Q: What does DFT (LDA) give for the (110) surface of marcasite FeTe2 (space group Pnnm) (11.9 Å film) (remark: doubtful)?
A: The density of states within about 0.2 eV of the Fermi level is 0.971 states/eV per atom.

Task: estimate the DFT (PBEsol) result for a Ti-for-vanadium substitution in TaVO$_5$ (space group Pnma) (1/4 substitution).
Answer: calculated gap between filled and empty levels 0.000 eV

Task: estimate the hybrid DFT (HSE06) result for a sheet of CdCl2 (space group R-3m) (1 layer).
Answer: ionization energy 8.88 eV

Q: What does AM05 give for Y$_2$PS (space group P4/mmm) (remark: doubtful)?
A: The density of states within about 0.4 eV of the Fermi level is 0.307 states/eV per atom.